Simulation summary

LDA predicts that WMo3S6Se2 [Cm] (at 6 GPa) has a calculated VBM–CBM gap of 0.44 eV.
GFN1-xTB (tight binding) gives magnesium titanium oxide (MgTi2O4) [Fd-3m, cubic] (external pressure of 5 GPa) a calculated VBM–CBM gap of 0.00 eV.
HSE06@PBE predicts that SiGe5N8 [Pm, monoclinic] has a calculated VBM–CBM gap of 3.74 eV.
LDA predicts that TaGe2 [I4/mmm] (+3% uniaxial strain along [100], other dimensions held) has a calculated VBM–CBM gap of 0.00 eV. When unstrained TaGe2 (C40, P6222) is measured, the band gap is 0 eV (a metal, no gap).